According to DFT (r2SCAN), interstitial H in amorphous Al-Sn-Zn oxide (Al:Sn:Zn = 1:2:4) (charge +1, as a hydroxyl whose O is bonded to Zn at 1.99 Å, Zn at 2.15 Å, Zn at 2.16 Å, with the next O 2.35 Å from H) (remark: a learned potential made the glass; this method's wavenumbers just missed their lab check) has a harmonic O-H stretch wavenumber of 3707 cm-1, a O-H bond length of 0.967 Å and a Bader charge of H of 0.57 e.
At the hybrid DFT (HSE06) level, the Ca-Li pair (Ca_{Hf}–Liᵢ) in monoclinic hafnium(IV) oxide (charge 0, spin 1/2, about C1 symmetry, nucleus: Hf with 7 O at 2.05 to 2.24 Å, 2.12 Å from the atom with the most spin) (remark: this charge is never the stable one) shows a net spin on the atom (in its Voronoi cell) of -0.006 electrons, a net p spin on the atom (in its PAW sphere) of -0.001 electrons and a net d spin on the atom (in its PAW sphere) of -0.006 electrons.
At the HISS level, the vacancy-O pair (V_{Si}–Oᵢ) in 4H-carborundum (Si k-site, spin moment 1 μB at q = -1, 0 μB at q = -2, not the ground-state structure at q = -1 but a metastable one) (remark: the same atoms are lower as another defect; such values missed their lab check) shows an emission width at 0 K (hole capture at charge -2) of 0.47 eV.
According to hybrid DFT (HSE06), the Ga-vacancy pair (Ga_{Al}–V_{O}) in sapphire (aluminum(III) oxide) (N↑ − N↓ equivalent to 1 μB at q = +1 and 0 μB at q = 0) (remark: one charge is never the lowest (negative U)) has a transition level above valence band (+1/0) of 3.21 eV and a transition level below conduction band (+1/0) of 4.90 eV.
According to PBEsol on HSE06 geometries, the Fe-Li pair (Fe_{Ga}–Li_{Ga}) in hexagonal gallium mononitride (charge -2, spin 5/2, about Cs symmetry, nucleus: Ga with 4 N at 1.88 to 1.99 Å, 3.14 Å from the atom with the most spin, mean of 2 alike) has a quadrupole coupling eQVzz/h of ⁶⁹Ga of -16.6 MHz and a net spin on the atom (in its Voronoi cell) of 0.025 electrons.
According to binary-encounter-Bethe (BEB) theory on G0W0 levels//ωB97X-D3(BJ), gaseous CI (name: iodomethylidyne radical) (remark: not checked against measurements) has an electron-impact ionization rate coefficient (Maxwellian electrons, kT = 2 eV) of 3e-16 m³/s, an electron-impact ionization rate coefficient (Maxwellian electrons, kT = 3 eV) of 2.3e-15 m³/s, an electron-impact ionization rate coefficient (Maxwellian electrons, kT = 5 eV) of 1.3e-14 m³/s and an electron-impact ionization rate coefficient (Maxwellian electrons, kT = 10 eV) of 6.1e-14 m³/s.
At the DFT (r2SCAN) level, Al-on-In substitutional defect near the amorphous Al₂O₃/amorphous In₃GaZn₂O₈ heterointerface (within a-In₃GaZn₂O₈, 2.3 Å beyond interface 1, first shell of 5 O) (remark: one site in one model; the glass itself may hold the carrier; involves a charge at which the stack's own anions bond to each other; the same calculation in HSE06 missed its lab check) shows a transition level above valence band of amorphous In3GaZn2O8 (+2/0) of 0.07 eV.
At the DFT (r2SCAN) level, an O atom (bonded to 4 In; 2.73 Å from the defect) at an O vacancy with one H 2.8 Å away (charge -1; as H on metal; the missing O was bonded to 2 In and 1 Zn; the metals nearest to the vacant site are In at 1.8 Å, Zn at 1.9 Å, In at 2.5 Å, Zn at 2.7 Å and In at 3.6 Å) in amorphous InZnO_x (In/Zn = 5/1) (remark: such values missed their lab check; a learned potential made the glass; it may ionize in a larger cell; metals trap two of the electrons, and in HSE06 such forms are almost never as stable as charge +1) shows a quadrupole coupling C_Q of ¹⁷O of 2.19 MHz and a field-gradient asymmetry η of 0.41.
At the rev-vdW-DF2 level, the band of the symmetric Ru-C stretch of CH3 bonded to three Ru (3 modes per cell) at the reacting site after the step AlMe2* → AlMe* + Me* (earlier: AlMe3 monomer dissociates at its bond to Me) on adsorbate-free Ru(0001) (lateral cell size 1.0 nm²) (remark: one Me had left the Al atom beforehand, which the equation doesn't show; the product may have lower forms) shows a mean length of the stretching bonds of 2.294 Å.
According to harmonic transition-state theory on RPBE//rev-vdW-DF2, the dissociation of adsorbed Si₂H₆ into adsorbed SiH₃SiH₂ and H on CO-precovered Co/Si-terminated CoSi(100) (3.4 CO/nm²) (simulation cell of 1.17 nm² in the surface plane) (remark: it may split as it lands; no saddle was found on the path) has a log10 of the forward rate constant in s⁻¹ (200 °C) of 12.8, a log10 of the forward rate constant in s⁻¹ (300 °C) of 12.9 and a log10 of the forward rate constant in s⁻¹ (400 °C) of 12.9.
At the DD-PBE0 on HSE06 geometries level, the Zr-O pair (Zr_{Si}–Oᵢ) in quartz (silicon(IV) oxide) in P3₂21 (charge +1, spin 1/2, about C1 symmetry, nucleus: Si with 4 O at 1.59 to 1.71 Å, 2.52 Å from the atom with the most spin) (remark: the isotropic part lacks core polarization) shows an isotropic ²⁹Si hyperfine coupling a of 7.82 MHz and an axial ²⁹Si hyperfine coupling b (A∥ = a + 2b) of -1.42 MHz.
According to ωB97M-V/SMD//B3LYP-D4 with no outer waters, [VO(HPO₄)(H₂O)₄] dissolved in water (distorted octahedral, doublet, ligand bound by 1 phosphoryl O, protonated at phosphoryl O; ligand, in any protonation state: phosphate) has a HOMO energy of -9.696 eV, a LUMO energy (may be a diffuse state) of 0.291 eV, a continuum solvation energy of -269.3 kJ/mol and a dipole moment of 21.01 D.
According to PBEsol on rescaled r2SCAN geometries, the N–N interstitial–interstitial complex in cubic aluminium in Fm-3m (supercell: 108 sites, separation: 3.20 Å, shared host neighbors: none, Al neighbors of each N: 4) (remark: not checked against measurements; the interaction reaches far, so further shells and periodic images may matter) has a binding energy (positive if they attract) of 0.131 eV.
According to DFT (r2SCAN), Cl diffusing interstitially in trigonal ditantalum carbide in P-3m1 (resting configuration: Cl on an C site, C pushed out, highest-energy saddle for in-plane (001) diffusion, Cl bonded to 4 Ta and 1 C) has a vibrational energy ħω of Cl in the fixed host (lower of two modes across the path) of 69 meV and a vibrational energy ħω of Cl in the fixed host (higher of two modes across the path) of 74 meV.
At the DFT (r2SCAN) level, F on O's site next to F on O's site in cubic Sc2O3 in Ia-3 (charge -2, atom: F with 3 Sc at 2.04 to 2.19 Å, 1 F at 2.38 Å and 2 O at 2.59 to 2.64 Å, part of the defect) (remark: leaves out electrons in basins with no nucleus) shows a Bader charge of F (ground state) of -0.81 e.
According to r2SCAN+rVV10//rev-vdW-DF2, Hf(NH2)F adsorbed on Hf/N-terminated HfN(100) (remark: the same calculation in rev-vdW-DF2 missed its lab check) has a formation energy (against Hf(s), HF(g), NH3(g) and H2(g)) of -3.67 eV.
At the DFT (r2SCAN) level, the Cu-O pair (Cu_{Ga}–O_{As}) in zinc-blende gallium monoarsenide in F-43m (charge -1, C3v symmetry, local vibrational mode: the only one, 2-fold degenerate) shows an isotope shift of the harmonic wavenumber (¹⁸O in place of ¹⁶O at the defect's O) of -21.1 cm-1.
At the BEEF-vdW on rescaled rev-vdW-DF2 geometries level, bromine incorporated substitutionally at one lattice site 5.2 Å into ferromagnetic nickel from its (100) surface (remark: the same calculation in rev-vdW-DF2 missed its lab check on pure metals) shows a substitution energy (Br taken from gaseous HBr minus ½ H2, Ni returned to ferromagnetic solid Ni) of 2.81 eV.
At the DFT (r2SCAN) level, a Zn atom (bonded to 4 O; 3.24 Å from the defect) at an O vacancy with one H 3.9 Å away (charge -1; as H on metal; the missing O was bonded to 3 Ga; the metals nearest to the vacant site are Ga at 1.3 Å, Ga at 1.5 Å, Zn at 1.8 Å, Zn at 3.2 Å and Zn at 3.3 Å) in amorphous Ga-Zn oxide (Ga:Zn = 1:1) (remark: not checked against measurements; a learned potential made the glass; metals trap two of the electrons; without the cell's charged background, about 0.2 eV higher per unit of positive charge; with the core hole its sign may differ) shows an initial-state Zn 1s binding-energy shift (relative to its element's mean in the defect-free film) of -0.06 eV and an initial-state Zn 1s binding-energy shift (relative to the same atom without the defect) of 0.06 eV.
According to ωB97M-V//ωB97X-D3(BJ), gaseous Ni(allyl)(hfac)⁻ (anion of: (allyl)(hexafluoroacetylacetonato)nickel) has a ground-state spin multiplicity of 2.
According to DFT (r2SCAN), a Zn atom (bonded to 5 O; 3.96 Å from the defect) at an O vacancy with one H 2.3 Å away (charge -1; as H on metal; the missing O was bonded to 1 In and 3 Zn; the metals nearest to the vacant site are In at 1.5 Å, Zn at 1.7 Å, Zn at 1.9 Å, Zn at 2.4 Å and Zn at 3.4 Å) in amorphous In-Zn oxide (In:Zn = 1:1) (remark: not checked against measurements; a learned potential made the glass; it may ionize in a larger cell; metals trap two of the electrons, and in HSE06 such forms are almost never as stable as charge +1; without the cell's charged background, about 0.2 eV higher per unit of positive charge; with the core hole its sign may differ) has an initial-state Zn 1s binding-energy shift (relative to its element's mean in the defect-free film) of 0.01 eV and an initial-state Zn 1s binding-energy shift (relative to the same atom without the defect) of 0.28 eV.
At the RPBE level, a Si dangling bond (backed by two Si and one O) near the interface of SiO2 on Si(001) (1.2 Å into the Si from interface 1, total charge 0, reaction: Si-H + NH3 → Si-NH2 + H2) (remark: one path at one site in one model; not checked against measurements) shows a forward barrier of 1.01 eV, a reverse barrier of 0.83 eV and a reaction energy (final less initial state) of 0.18 eV.
According to RPBE//r2SCAN+rVV10, the reaction SbCl3(g) → SbCl2* + Cl* (dissociative adsorption) at neighbouring atoms of two dimers in one row (bare Si and bare Si) on otherwise hydrogen-covered silicon (001)-(2×1) surface (2.36 nm² slab cell) (remark: not checked against measurements) has a reaction energy (from the separated reactants to the product) of -1.82 eV.
At the B2GP-PLYP-D3(BJ)//ωB97X-D3(BJ) level, the gas-phase dissociative ionization e⁻ + Hf(SiCl3)(NMe2)3 → Hf(SiCl3)(NMe2)2 + NMe2⁺ (rearranged) + 2 e⁻ (remark: not checked against measurements) shows a thermochemical threshold energy at 0 K of 10.37 eV.